PbCN2 (No. 62) was studied in HSE06, where its theoretical band gap Eg equals 2.56 eV.
Th3Pt5 (No. 189) was studied in r²SCAN, where its theoretical band gap Eg equals 0.00 eV.